* ZnPbSn2P3Sb in P1, -0.5% biaxial strain in the (100) plane: PET-OMAD-S (machine-learned potential) E_strained − E_unstrained 0.275 meV per atom, average of the two in-plane principal stresses (tension taken as positive) -0.230 GPa
* PdCo2FeN in P4/mmm, under +2.25% shear between [110] and [001]: MACE-MPA-0 (machine-learned potential) E_strained − E_unstrained 1.646 meV per atom, tangential stress 2.148 GPa